First-principles data

ordered WTe₁.₅S₀.₅ [Cm], two-dimensional structure, 1 layer thick; rev-vdW-DF2; formation energy per atom: -0.19 eV atom⁻¹